First-principles data

When the Cu$_{4}$Au$_{2}$Pt$_{3}$ (100) surface in C2/m, No. 12 (d$_{slab}$ = 16.0 Å) is calculated with r2SCAN, the specific surface energy is 1.73 J m⁻².
When the (100) surface of MgAg2GeSe4 in I-4 (5.9 Å film) is calculated with r2SCAN, the specific surface energy is 0.38 J m⁻².